Simulation summary

HSE06 ΔSCF predicts that an O atom (bonded to 3 Al at 1.79 to 1.90 Å; 3.4 Å from the defect's centre; 3.8 Å into the amorphous Al2O3 from the other interface) at an O vacancy (charge +2; 4.4 Å into the amorphous Al2O3 from the interface) in a stack of amorphous SiO2 with an amorphous Al2O3 overlayer (remark: atoms' shifts narrowly missed their lab check; one small model of the interface; includes a wider rearrangement of the stack) has a XPS binding-energy shift of O 1s from the same atom's defect-free value of 1.11 eV.
LAK ΔSCF on r2SCAN geometries gives an O atom (neighbours In at 2.05 Å (which has 5 O), In at 2.08 Å (5 O), In at 2.12 Å (6 O)) in non-crystalline In-Ga oxide of metal composition In:Ga = 3:1 (quenched, defect-free, sample ID 5) (remark: not checked against measurements; a learned potential made the glass) an O 1s XPS binding energy shift vs. the mean over O atoms in the defect-free film of -0.24 eV.
PBEsol ΔSCF on r2SCAN geometries predicts that La on Al's site next to Si on Al's site in α-Al2O3 [R-3c] (charge +1, atom: O with 1 Si at 1.84 Å, 2 Al at 1.85 to 1.92 Å and 1 La at 2.52 Å, 1.8 Å from the defect) (remark: such values missed their lab check) has an O 1s core-electron binding energy shift (ΔCEBE) relative to the pristine lattice of 0.30 eV.
LAK ΔSCF on r2SCAN geometries gives an O atom (neighbours Ga at 1.85 Å (which has 4 O), Zn at 1.93 Å (4 O), Zn at 2.08 Å (4 O); 2.67 Å from the defect) at interstitial H (charge -1; as H on metal; nearest metals Zn at 1.6 Å, Zn at 1.7 Å, Zn at 2.8 Å, Zn at 3.1 Å and Zn at 3.2 Å) in non-crystalline Ga-Zn oxide of metal composition Ga:Zn = 1:5 (remark: not checked against measurements; a learned potential made the glass; usually not the lowest form at this charge; includes a lasting rearrangement of the glass; without the cell's charged background, about 0.2 eV higher per unit of positive charge) an O 1s XPS binding energy shift vs. the mean over O atoms in the defect-free film of -0.27 eV.
PBEsol ΔSCF on HSE06 geometries gives an O atom (bonded to 1 H at 1.00 Å and 3 In at 2.23 to 2.33 Å; bonded to the added H; 5.8 Å into the amorphous In3GaZn2O8 from the interface) at an O vacancy with added 2 H (charge +4; 6.8 Å into the amorphous In3GaZn2O8 from the interface) in a stack of amorphous In3GaZn2O8 with an amorphous Al2O3 overlayer (remark: atoms' shifts narrowly missed their lab check; one small model of the interface; includes a wider rearrangement of the stack; an unsure alignment; the passivant doesn't stay bonded at the defect; the defect has rebonded away from its first site) an O 1s core-level shift with respect to the mean binding energy in the interior of a-In3GaZn2O8 without the defect of 1.46 eV, an initial-state O 1s CLS vs. the mean line of the defect-free a-In3GaZn2O8 interior of 1.02 eV and a core-hole relaxation contribution to the O 1s chemical shift vs. the defect-free a-In3GaZn2O8 interior average of 0.44 eV.
HSE06 ΔSCF gives an O atom (bonded to 1 Ga at 1.94 Å and 3 Zn at 1.98 to 2.09 Å; 2.9 Å from the defect's centre; 2.2 Å into the amorphous InGaZnO4 from the interface) at interstitial O (charge -2; 1.8 Å into the amorphous InGaZnO4 from the interface) in a stack of amorphous SiO2 on amorphous InGaZnO4 (remark: atoms' shifts narrowly missed their lab check; one small model of the interface; includes a wider rearrangement of the stack) an O 1s core-level shift with respect to the mean binding energy in the interior of a-InGaZnO4 without the defect of -0.08 eV.
r2SCAN ΔSCF on HSE06+D3(BJ) geometries gives an O atom (bonded to 4 Hf at 2.09 to 2.69 Å; 2.7 Å from the defect's centre; 3.4 Å into the amorphous HfO2 from the interface) at an O dangling bond (backed by one Hf) (charge -1; 2.0 Å into the amorphous HfO2 from the interface) in a stack of amorphous HfO2 film on a monolayer of WS2 (remark: atoms' shifts narrowly missed their lab check; one small model of the interface) an O 1s core-level shift with respect to the mean binding energy in the interior of a-HfO2 without the defect of -0.57 eV.
r2SCAN ΔSCF on HSE06 geometries gives an O atom (bonded to 3 Al at 1.76 to 1.83 Å; 2.5 Å from the defect's centre; 3.8 Å into the amorphous Al2O3 from the other interface) at an O vacancy (charge +2; 5.1 Å into the amorphous Al2O3 from the interface) in a stack of amorphous Al2O3 with an amorphous HfO2 overlayer (remark: atoms' shifts narrowly missed their lab check; one small model of the interface; includes a wider rearrangement of the stack) an O 1s core-level shift with respect to the mean binding energy in the interior of a-Al2O3 without the defect of 0.46 eV.
PBEsol ΔSCF on HSE06 geometries gives an O atom (bonded to 1 H at 0.97 Å and 3 Hf at 2.18 to 2.33 Å; bonded to the added H; 3.2 Å into the amorphous HfO2 from the interface) at interstitial H (charge +1; 4.0 Å into the amorphous HfO2 from the interface) in a stack of amorphous SiO2 with an amorphous HfO2 overlayer (remark: atoms' shifts narrowly missed their lab check; one small model of the interface; includes a wider rearrangement of the stack) an O 1s core-level shift with respect to the mean binding energy in the interior of a-HfO2 without the defect of 2.00 eV, an initial-state O 1s CLS vs. the mean line of the defect-free a-HfO2 interior of 1.32 eV and a core-hole relaxation contribution to the O 1s chemical shift vs. the defect-free a-HfO2 interior average of 0.68 eV.
r2SCAN ΔSCF on HSE06 geometries predicts that an O atom (bonded to 1 H at 0.97 Å, 1 Zn at 1.96 Å and 1 Hf at 2.18 Å; bonded to the added H; 0.7 Å into the amorphous InGaZn4O7 from the interface) at an O vacancy with added 2 H (charge +4; 2.0 Å into the amorphous InGaZn4O7 from the interface) in a stack of amorphous InGaZn4O7 with an amorphous HfO2 overlayer (remark: atoms' shifts narrowly missed their lab check; one small model of the interface; includes a wider rearrangement of the stack; the passivant doesn't stay bonded at the defect) has an O 1s core-level shift with respect to the mean binding energy in the interior of a-InGaZn4O7 without the defect of 1.62 eV.
HSE06 ΔSCF on r2SCAN geometries predicts that an O atom (neighbours Ga at 1.83 Å (which has 4 O), Ga at 1.86 Å (4 O), Ga at 1.99 Å (5 O); 2.38 Å from the defect) at an O vacancy holding one H (charge +1; as H on metal; the missing O was bonded to 3 Ga; nearest metals Ga at 1.7 Å, Ga at 2.3 Å, Ga at 2.5 Å, Ga at 2.9 Å and Ga at 3.3 Å) in non-crystalline Ga-Zn oxide of metal composition Ga:Zn = 5:1 (remark: not checked against measurements; a learned potential made the glass; without the cell's charged background, about 0.2 eV higher per unit of positive charge) has an O 1s XPS binding energy shift vs. the mean over O atoms in the defect-free film of 0.31 eV.
HSE06 ΔSCF on r2SCAN geometries gives an O atom (neighbours Ga at 1.91 Å (which has 5 O), Ga at 2.02 Å (4 O), In at 2.32 Å (6 O), In at 2.35 Å (6 O); 1.75 Å from the defect) at an O vacancy (charge +2; the missing O was bonded to 3 Ga; nearest metals Ga at 1.6 Å, Ga at 2.3 Å, Ga at 3.0 Å, Ga at 3.2 Å and Ga at 3.3 Å) in amorphous oxide with a metal composition of In:Ga:Zn = 1:4:1 (remark: not checked against measurements; a learned potential made the glass; includes a lasting rearrangement of the glass; without the cell's charged background, about 0.2 eV higher per unit of positive charge) an O 1s XPS binding energy shift vs. the mean over O atoms in the defect-free film of 0.06 eV.
r2SCAN ΔSCF on r2SCAN+rVV10 geometries gives an O atom (in C4H11HfO3; bonded to C and Hf; one of 2 alike) of the adsorbed product of the step O-Hf(OEt)3* + H2O → O-Hf(OH)(OEt)2* + EtOH (earlier: Hf(OEt)4 monomer binds at O-H and loses OEt as EtOH) on α-cristobalite SiO2(101) slab with single (Q3) silanols at a coverage of 4.9 nm⁻² (at a coverage of 0.61/nm²) (remark: not checked against measurements; the product may have lower forms) a core-level O 1s binding-energy shift (relative to O bonded to C and Hf in gaseous Hf(OEt)4, a mean over 4 such atoms) of 0.39 eV, an initial-state part of the O 1s shift (relative to O bonded to C and Hf in gaseous Hf(OEt)4, a mean over 4 such atoms) of 0.93 eV and a final-state (screening) part of the O 1s shift (relative to O bonded to C and Hf in gaseous Hf(OEt)4, a mean over 4 such atoms) of -0.54 eV.
r2SCAN ΔSCF on HSE06 geometries predicts that an O atom (bonded to 2 Si at 1.62 to 1.71 Å with an angle of 167°; 3.8 Å from the defect's centre; 0.1 Å into the amorphous SiO2 from the interface) at a Si vacancy (charge -1; spin moment 1 μB; 3.4 Å into the Si0.75Ge0.25 from the interface) in a stack of SiO2 on (001)-oriented Si0.75Ge0.25 strained to match the silicon lattice (remark: atoms' shifts narrowly missed their lab check; one small model of the interface; the alloy is an ordered stand-in; the mean of any spin-split line; atoms move off their sites; a bond of the stack has broken; the defect has rebonded away from its first site) has a XPS binding-energy shift of O 1s from the same atom's defect-free value of -0.79 eV.
r2SCAN ΔSCF gives an O atom (of a hydroxyl; neighbours In at 2.15 Å (which has 5 O), In at 2.38 Å (4 O); H at 0.968 Å; 0.97 Å from the defect) at interstitial H (charge -1; as a hydroxyl; nearest metals In at 2.8 Å, In at 2.8 Å, In at 3.0 Å, In at 3.0 Å and In at 3.2 Å) in non-crystalline In-Ga oxide of metal composition In:Ga = 2:1 (remark: a learned potential made the glass; metals trap two of the electrons, and in HSE06 such forms are almost never as stable as charge +1; includes a lasting rearrangement of the glass; without the cell's charged background, about 0.2 eV higher per unit of positive charge) an O 1s XPS binding energy shift vs. the mean over O atoms in the defect-free film of 0.54 eV.
LAK ΔSCF on r2SCAN geometries predicts that an O atom (bonded to 3 Hf at 2.06 to 2.08 Å; 2.5 Å from the defect's centre; 3.5 Å into the monoclinic HfO2(010) from the electrode's outer plane) at an O vacancy (4.0 Å into the monoclinic HfO2(010) from the electrode's outer plane) in a stack of Mo(110)/monoclinic HfO2(010)/Mo(110) stack (remark: atoms' shifts narrowly missed their lab check; one small model of the interface) has a XPS binding-energy shift of O 1s from the same atom's defect-free value of -0.09 eV.